Task: estimate the PBEsol on rescaled r2SCAN geometries result for a free-standing 2 nm thick (101) film of Al3Zr (I4/mmm) (D023 structure, 41 atomic layers, both faces Al-terminated and cut 0.49 Å above the next Al layer) (remark: this method missed its lab check on elements' work functions).
Answer: workfunction ϕ 4.64 eV

Task: estimate the rev-vdW-DF2//r2SCAN+rVV10 result for CoSi₂(111) with an Si-Co-Si surface trilayer, originally bare, with an adsorbed Cl density of 16.4 atoms nm⁻² (A = 1.10 nm² per surface cell) (remark: a rebuilt layer, which a real surface needn't reach; r2SCAN+rVV10's magnetism here may be an artefact).
Answer: electronic work function 5.87 eV and Δφ vs. the unmodified surface 0.57 eV

Task: estimate the PBEsol on rescaled r2SCAN geometries result for a free-standing 0.87 nm thick (111) film of TiSi2 (Fddd) (with a the shortest axis and c the longest, 14 atomic layers, both faces Si-terminated and cut 0.28 Å above the next Si layer, with 4.4 N atoms/nm² adsorbed in an ordered layer on the top face) (remark: this method missed its lab check on elements' work functions).
Answer: average work function of the top and bottom surfaces 4.84 eV

Task: estimate the RPBE//r2SCAN+rVV10 result for initially bare ZrN(100), after replacing 1.2 N per nm² by 3 F each (0.84 nm² cell).
Answer: electronic work function 3.42 eV and Δφ vs. the unmodified surface 1.30 eV

Task: estimate the RPBE//r2SCAN+rVV10 result for S adsorbed on clean Rh(111), coverage 12.1 nm⁻² (A = 0.75 nm² per surface cell) (remark: a rebuilt layer, which a real surface needn't reach; r2SCAN+rVV10 missed its lab check on level shifts; r2SCAN+rVV10's magnetism here may be an artefact).
Answer: electronic work function 4.74 eV and Δφ vs. the unmodified surface -0.25 eV

Task: estimate the RPBE on rescaled r2SCAN geometries result for a free-standing 0.85 nm thick (100) film of Mo2N (I41/amd) (4 atomic layers) (remark: this method missed its lab check on elements' work functions).
Answer: workfunction ϕ 3.83 eV

Q: What does r2SCAN give for an unsupported 0.86-nm-thick nanosheet with (010) faces, made of orthorhombic Pd1 Si1 (Pnma) (5-layer slab) (remark: this method missed its lab check on elements' work functions)?
A: The workfunction ϕ is 4.71 eV.

Q: What does rev-vdW-DF2 give for an adlayer of dmap on Al/Cu-terminated θ-CuAl2(101) (1.88 nm² cell, dmap: 1-dimethylamino-2-propoxide)?
A: The work function at a coverage of 0.5 per nm² is 3.68 eV, the mean Bader partial charge summed over each adsorbate, at 0.5 adsorbates per square nanometer is -0.98 e, the work function at a coverage of 1.1 per nm² is 2.98 eV, the mean Bader partial charge summed over each adsorbate, at 1.1 adsorbates per square nanometer is -1.03 e, the work function at a coverage of 1.6 per nm² is 2.48 eV and the mean Bader partial charge summed over each adsorbate, at 1.6 adsorbates per square nanometer is -1.05 e.

Q: What does r2SCAN give for an unsupported 1.17-nm-thick nanosheet with (110) faces, made of cubic Nb (Im-3m) (thickness: 5 atomic layers, adsorbate: F (ordered, top side only), coverage: 6.4 atoms/nm²) (remark: this method missed its lab check on elements' work functions)?
A: The average work function of the top and bottom surfaces is 4.53 eV.

Task: estimate the PBEsol on rescaled r2SCAN geometries result for an unsupported 1.22-nm-thick nanosheet with (112) faces, made of tetragonal Pt2 Si1 (I4/mmm) (6-layer slab) (remark: this method missed its lab check on elements' work functions).
Answer: workfunction ϕ 5.33 eV

Task: estimate the rev-vdW-DF2//r2SCAN+rVV10 result for initially bare W(110), after adsorbing 3.5 Br per nm² (0.85 nm² cell) (remark: r2SCAN+rVV10 missed its lab check on level shifts).
Answer: electronic work function 4.41 eV and Δφ vs. the unmodified surface -0.59 eV

Q: What does RPBE on rescaled r2SCAN geometries give for a free-standing wire, 1.56 nm across and running along [001], of orthorhombic Si2 Zr1 (Cmcm) (Zr₁₄Si₂₈ per period, 42 atoms in total) (remark: this method missed its lab check on elements' work functions; partly reconstructed from the ideal cut)?
A: The workfunction ϕ is 3.69 eV.

Task: estimate the r2SCAN result for an unsupported 1.96-nm-thick nanosheet with (0001) faces, made of trigonal N1 Ta2 (P-3m1) (12 atomic layers, Ta termination top and bottom, bulk-truncated d12(Ta–N) = 1.26 Å) (remark: this method missed its lab check on elements' work functions).
Answer: workfunction ϕ 4.86 eV

Q: What does RPBE on rescaled r2SCAN geometries give for an unsupported 1.22-nm-thick nanosheet with (100) faces, made of cubic Al1 Pt1 (P2₁3) (10-atomic-layer slab, both surfaces Al/Pt-terminated and cut 0.92 Å above the next Al/Pt layer, ordered Cl adlayer on the top surface at 4.2 atoms/nm²) (remark: this method missed its lab check on elements' work functions)?
A: The average work function of the top and bottom surfaces is 5.03 eV.

Q: What does RPBE on rescaled r2SCAN geometries give for a free-standing 0.98 nm diameter [100] nanowire of PtSi (Pnma) (28 atoms per repeat, as Pt14Si14) (remark: this method missed its lab check on elements' work functions; partly reconstructed from the ideal cut)?
A: The workfunction ϕ is 4.69 eV.

Q: What does rev-vdW-DF2 give for the CH adlayer on the Al-terminated NiAl(100) surface (lateral cell area: 1.0 nm²)?
A: The work function at a coverage of 9.0 per nm² is 3.73 eV, the mean Bader partial charge summed over each adsorbate, at 9.0 adsorbates per square nanometer is -2.07 e, the work function at a coverage of 10.0 per nm² is 3.57 eV, the mean Bader partial charge summed over each adsorbate, at 10.0 adsorbates per square nanometer is -2.03 e, the work function at a coverage of 12.1 per nm² is 3.42 eV and the mean Bader partial charge summed over each adsorbate, at 12.1 adsorbates per square nanometer is -1.97 e.

Task: estimate the rev-vdW-DF2 result for an adlayer of N(CH3)3 on Al/Ru-terminated RuAl(110) (1.01 nm² cell) (remark: at best metastable in rev-vdW-DF2).
Answer: work function at a coverage of 3.0 per nm² 2.89 eV, mean Bader partial charge summed over each adsorbate, at 3.0 adsorbates per square nanometer -0.01 e, work function at a coverage of 3.9 per nm² 2.50 eV and mean Bader partial charge summed over each adsorbate, at 3.9 adsorbates per square nanometer -0.04 e

Q: What does rev-vdW-DF2//r2SCAN+rVV10 give for O adsorbed on clean Ta(110), coverage 19.6 nm⁻² (A = 0.92 nm² per surface cell) (remark: a rebuilt layer, which a real surface needn't reach; r2SCAN+rVV10 missed its lab check on level shifts)?
A: The electronic work function is 4.41 eV and the Δφ vs. the unmodified surface is -0.52 eV.

Task: estimate the RPBE on rescaled r2SCAN geometries result for a free-standing wire, 0.98 nm across and running along [2-1-10], of trigonal Al3 Pt2 (P-3m1) (Al₁₂Pt₈ per period, 20 atoms in total) (remark: this method missed its lab check on elements' work functions; partly reconstructed from the ideal cut).
Answer: workfunction ϕ 4.21 eV

Task: estimate the r2SCAN result for a free-standing 0.68 nm thick (112) film of NbAs (I41md) (6 atomic layers, unlike faces with the top one Nb-terminated, with 3.2 Cl atoms/nm² adsorbed in an ordered layer on the top face) (remark: this method missed its lab check on elements' work functions; magnetic here, unlike the bulk, perhaps spuriously).
Answer: average work function of the top and bottom surfaces 4.57 eV

Task: estimate the r2SCAN+rVV10 result for F adsorbed on clean Ir(100), coverage 13.6 nm⁻² (A = 1.18 nm² per surface cell) (remark: this method missed its lab check on level shifts).
Answer: electronic work function 8.20 eV and Δφ vs. the unmodified surface 2.47 eV

Task: estimate the PBEsol on rescaled r2SCAN geometries result for an unsupported 1.17-nm-thick nanosheet with (10-10) faces, made of hexagonal Ru (P6₃/mmc) (10 atomic planes, Ru termination top and bottom with bulk-truncated d12 = 0.78 Å, ordered F adsorption on the top side, coverage 8.7 atoms/nm²) (remark: this method missed its lab check on elements' work functions).
Answer: average work function of the top and bottom surfaces 5.61 eV

Task: estimate the r2SCAN+rVV10 result for one Cd atom on a perfect, vacancy-free 1T-TiS₂ ML sheet (freestanding) (adatom binding site, substrate supercell of 48 atoms).
Answer: work function on the side with the atom 5.25 eV